Simulation summary

Task: estimate the HSE06 on r²SCAN+rVV10 geometries result for Hf-doped SrZrO3 perovskite (6 Hf replacing Zr per 8 f.u.) (one quasi-random cell, stress-free) (remark: not checked against measurements).
Answer: energy of formation from the perovskites, 0.25 SrZrO3 + 0.75 SrHfO3 -0.4 meV per formula unit